Computed values

Calculations on wurtz-stannite AgCd2GaS4 (-3% biaxial strain in the (001) plane) with MACE-MPA-0 (machine-learned potential) yield an energy relative to the unstrained cell of 12.73 meV/atom and a mean in-plane stress, positive in tension of -2.832 GPa. With HSE06, we obtain for monoclinic PtZrSe3Te (Pm, No. 6) (+1.5% uniaxial strain along [001]) (remark: doubtful) a calculated smallest direct gap of 0.333 eV. With vdW-DF2, we obtain for C7H3F2As (P21/m) (at 2 GPa) a calculated band gap of 1.88 eV. Calculations on trigonal Pb5HgSe3Te3 (P3m1, No. 156) with r2SCAN yield a mean electron effective mass of 0.20 electron masses. With r2SCAN, we obtain for tetragonal Cr2Co5Ni (I4/mmm, No. 139) a density of states within about 0.2 eV of the Fermi level of 1.248 states/eV per atom, a spin polarisation near the Fermi level of 18.46 % and a largest spin moment on one atom of 2.429 μB. Calculations on orthorhombic Ni3Pd3AgBi (Amm2, No. 38) (no spin) with r2SCAN yield a volume of 14.6 Å³ per atom. With PBEsol, we obtain for NaTbS2 (R-3m) a formation energy of -1.85 eV per atom. Calculations on monoclinic C8H8Cl4 (P2_1/c, No. 14) with r2SCAN+rVV10+SOC yield a hole mass (harmonic mean over directions) of 1.736 m_e. Calculations on rhombohedral Hg5Cd2Te7 (R-3m, No. 166) with PBEsol yield a volume of 27.1 Å³ per atom. Calculations on B3N2As (R32) (-0.75% biaxial strain in the (0001) plane) with rVV10 yield a calculated smallest direct gap of 1.579 eV. With HSE06, we obtain for monoclinic NiAgSn2 (P2_1/m, No. 11) a volume of 19.2 Å³ per atom. Calculations on triclinic C7H7BrN2S (P-1, No. 2) (at 3 GPa) with DD-RSH-CAM yield a calculated smallest direct gap of 5.456 eV.